Computed values

According to DD-PBE0 on HSE06 geometries, Ca on Al's site next to Cl on O's site in α-Al2O3 (R-3c) (charge +1, spin 1/2, about C1 symmetry, nucleus: Cl with 3 Al at 2.13 to 2.24 Å and 1 Ca at 2.51 Å, part of the defect, 6.03 Å from the atom with the most spin) has an eQV_zz/h for ³⁵Cl of 16.3 MHz and a site spin magnetisation (Voronoi-cell integration) of 0.002 electrons.
According to rev-vdW-DF2, the band of the N-C stretch of CH2 bonded to C and N (mixed with the N-C stretch of CH3 bonded to N; 2 modes per cell) at the reacting site after the step N-H* + Hf(NEtMe)4 → N-Hf(NEtMe)3* + HNEtMe on (10-10) face of AlN whose topmost Al atoms each carry one NH₂ and whose topmost N atoms each carry one H (0.9 nm² surface cell) (remark: not checked against measurements; the product may have lower forms) has a surface-normal component of the infrared intensity per cell of 17 km/mol.
At the r²SCAN on HSE06 geometries level, substitutional Rh on the Ti site in tetragonal SrTiO₃ (charge +1, spin 1, about C1 symmetry, nucleus: O with 1 Rh at 1.86 Å, 1 Ti at 2.14 Å and 2 Sr at 2.68 to 2.75 Å, 1.86 Å from the atom with the most spin) (remark: some of the distortion may be the host's own) shows a nuclear quadrupole coupling constant of ¹⁷O of -3.64 MHz and a site spin magnetisation (Voronoi-cell integration) of 0.308 electrons.
According to r²SCAN, an Ni atom inserted into amorphous TiSi₂O₆ (charge: 0, configurational average over supercells) (remark: not checked against measurements; a learned potential made the glass; an electronic state is unsure) has an E_m for migration 10 Å away from the lowest-energy site of 1.49 eV.
At the LAK on r²SCAN geometries level, a Zn atom (bonded to 4 O; to 3 O without the defect; 2.45 Å from the defect) at interstitial H (charge -1; as a hydroxyl; nearest metals Zn at 2.3 Å, Zn at 2.4 Å, Zn at 2.5 Å, Ga at 2.5 Å and Zn at 2.7 Å) in non-crystalline Ga-Zn oxide of metal composition Ga:Zn = 1:5 (remark: such values missed their lab check; a learned potential made the glass; metals trap two of the electrons, and in HSE06 such forms are almost never as stable as charge +1; includes a lasting rearrangement of the glass) shows a ⁶⁷Zn quadrupole coupling C_Q (eQV_zz/h) of 40.9 MHz.
At the LAK on r²SCAN geometries level, a Ga atom (bonded to 4 O; 3.93 Å from the defect) at an O vacancy holding one H (charge -1; as H on metal; the missing O was bonded to 2 In and 2 Ga; nearest metals In at 1.6 Å, In at 2.1 Å, Ga at 2.2 Å, Ga at 2.3 Å and Zn at 3.4 Å) in amorphous mixed oxide of indium, gallium and zinc in the atomic proportions 2:3:1 (remark: such values missed their lab check; a learned potential made the glass; metals trap two of the electrons, and in HSE06 such forms are almost never as stable as charge +1) shows a ⁷¹Ga quadrupole coupling constant (C_Q) of 21.0 MHz.
At the r²SCAN+rVV10 level, polar o-ZrO₂ co-doped on the cation sublattice with La (6.25%) and W (3.12%) (stress-free, one SQS (Zr₂₉La₂WO₆₄), homogeneous switching, polar layers become spacers and spacers become polar) (remark: this method missed its lab check; real films switch at far lower fields) shows an intrinsic coercive field for forward switching, from the steepest slope of the energy path of 6.1 MV/cm and an intrinsic coercive field from max. dE/dP along the path, backward switching of 7.4 MV/cm.
According to RPBE//r²SCAN+rVV10, the etch step (*Ge)2GeCl2 → the surface without it + GeCl2(g) (GeCl2 leaving; once the site has reacted with 1 Cl2) on Si0.5Ge0.5(100)-(2×1), with one Cl on each dimer atom (at a site where one Ge atom starts bonded to Cl at 2.14, Cl at 2.25, Ge at 2.43, Ge at 2.53 Å, 1.22 nm² cell) (remark: r2SCAN+rVV10 missed its lab check on barriers; a lower path may exist; includes the strain of a crowded layer; one random arrangement of the alloy) has a reverse activation barrier relative to the adsorbed products of 1.42 eV.
According to ωB97M-V/SMD//B3LYP-D4 with no outer waters, aqueous [Hg(C3H3O4)(H2O)4]⁺ (distorted trigonal bipyramidal, singlet, ligand bound by 1 carboxyl O, protonated at carboxyl O; ligand, in any protonation state: malonate) has a Wiberg bond index (WBI) for Hg–O(carboxyl) of 0.27, a minimum Hg–water Wiberg bond order of 0.08 and a greatest Hg–O_w Wiberg index among the water ligands of 0.13.
At the optB88-vdW//rev-vdW-DF2 level, the reaction HBr* → Br* + H* on Si/Ti-terminated C54-TiSi2(131) (axes a < b < c) (remark: not checked against measurements) shows a reaction energy with each species adsorbed separately of -1.70 eV.
According to r²SCAN with HSE06 band edges, B at an interstitial site in Si₂CN₄ (Aea2, #41) (remark: a lower state may be missing; a charge may not be stable) has a ZPL (h⁺ capture at q = 0) of 3.25 eV, a relaxation energy E_rel (hole capture, initial charge 0) of 2.11 eV and a PL FWHM (300 K, hole capture, initial charge 0) of 1.02 eV.
At the r²SCAN level, La on Hf's site next to a vacancy of O in HfZrO4 (Pc) (polar orthorhombic phase, Hf and Zr in alternate (001) planes, charge -3, on the O site with 2 Hf at 2.04 to 2.13 Å and 1 Zr at 2.17 Å) (remark: such values missed their lab check, which had only other elements; the frozen core may make Hf's shifts 10 to 20% too large) shows an initial-state Hf 4f BE shift vs. pristine bulk (one atom, 2.7 Å from defect center) of -0.94 eV.
According to RPBE, a cluster of 4 Nb atoms on the bare RuAl(110) surface (adsorbed without reacting with the surface) (remark: the same calculation in r2SCAN+rVV10 missed its lab check) has an energy of the heaped or upright form relative to the flat-lying form of 1.76 eV.
According to r²SCAN-D4//ωB97X-D3(BJ), the gas-phase dissociation CoH(cod) → Co(cod) + H (cod: 1,5-cyclooctadiene) (remark: not checked against measurements; a ground state's spin is unsure) has a bond dissociation energy at 0 K of 2.50 eV.
According to r²SCAN, an O atom (bonded to 1 In, 1 Ga and 1 Zn at 1.91 to 2.44 Å) in amorphous mixed oxide of indium, gallium and zinc in the atomic proportions 1:4:1 (defect-free quenched configuration #3) (remark: such values missed their lab check; a learned potential made the glass) has a nuclear quadrupole coupling constant C_Q of ¹⁷O of 5.16 MHz and an electric field gradient asymmetry parameter of 0.25.
According to r²SCAN on HSE06 geometries, the complex formed by substitutional Ta on the Hf site and N at an interstitial site in monoclinic HfO₂ (charge +1, spin 1/2, about C1 symmetry, nucleus: O with 3 Hf at 2.05 to 2.08 Å, 3.16 Å from the atom with the most spin) (remark: this charge is never the stable one; in a test radical the isotropic part was over 25% off the all-electron value) has an isotropic hyperfine parameter a for ¹⁷O of -12.8 MHz and a ¹⁷O anisotropic HFCC A_aniso (A∥ = A_iso + 2A_aniso) of -7.33 MHz.